Calculations on LiNO3·3H2O (space group Cmcm) with r2SCAN+D4 yield a formation enthalpy of -1.06 eV/atom. When it is measured, the formation enthalpy is -1375 kJ/mol for LiNO3(H2O)3 (298 K).
With r2SCAN+rVV10, we obtain for tetragonal Cs2I4Pd (space group No. 139) a calculated density of 4.26 g/cm³ and a crystal binding energy relative to isolated atoms of 2.80 eV/atom.
With r2SCAN+rVV10, we obtain for Cs$_{3}$Rb$_{2}$CuSb$_{2}$ (space group R-3m, #166) a formation enthalpy of -0.52 eV/atom.
With r2SCAN+U, we obtain for K$_{2}$Mn$_{3}$V$_{8}$O$_{17}$ (space group P1, #1) a calculated band-gap energy of 0.49 eV.
Calculations on Hf$_{5}$Al$_{3}$B (space group P6$_{3}$/mcm, #193) with r2SCAN meta-GGA yield a formation enthalpy of -0.47 eV/atom.
With r2SCAN meta-GGA, we obtain for Na6MgCl8 (space group Fm-3m) a calculated density of 2.13 g/cm³, an energy above the convex hull of competing phases of -5 meV atom⁻¹ and a crystal binding energy relative to isolated atoms of 3.35 eV/atom.
Calculations on Sr(OH)Cl·2H$_{2}$O (space group Cm, #8) with r2SCAN+rVV10 yield a formation enthalpy of -1.56 eV/atom.
Calculations on CaFeN2 (space group I-42d) with r2SCAN meta-GGA yield a calculated density of 4.16 g/cm³, a crystal binding energy relative to isolated atoms of 4.63 eV/atom and a DOS(E$_{F}$) of 0.31 per eV per atom.
Calculations on LaNi$_{2}$As$_{2}$ (space group I4/mmm, #139) with r2SCAN meta-GGA yield a formation enthalpy of -0.90 eV/atom.
Calculations on MgZnS2 (space group Pmc21) with r2SCAN meta-GGA yield a mean atomic volume of 21.1 Å^3/atom.
With r2SCAN meta-GGA, we obtain for MnFePd$_{2}$Pt (space group I4$_{1}$/amd, #141) a net magnetic moment μ of 0.00 μB/atom.
With r2SCAN meta-GGA, we obtain for Rb2NaIrF6 (space group Fm-3m) a shear modulus of 25.3 GPa and an elastic modulus of 65 GPa.
Calculations on PbS (space group I4mm, #107) with DFT (PBE) yield a calculated density of 6.42 g/cm³ and a crystal binding energy relative to isolated atoms of 3.36 eV/atom. Experiment gives PbS (Fm-3m) a cohesive energy of 570 kJ/mol (heats of formation). Experiment gives PbS (galena, Fm-3m) a density of 7.597 g/cm³ (at STP).
Calculations on K$_{4}$MnMo$_{3}$O$_{12}$ (space group P1, #1) with r2SCAN+U yield a mean atomic volume of 17.6 Å^3/atom.
Calculations on PbOs$_{2}$O$_{6}$ (space group Pnma, #62) with r2SCAN meta-GGA yield a calculated density of 9.94 g/cm³, an energy above the convex hull of competing phases of 25 meV atom⁻¹ and a crystal binding energy relative to isolated atoms of 5.20 eV/atom.
Calculations on KTl$_{3}$(CO$_{3}$)Cl$_{2}$ (space group Pm, #6) with r2SCAN+rVV10 yield a shear modulus of 10 GPa and an elastic modulus of 27 GPa.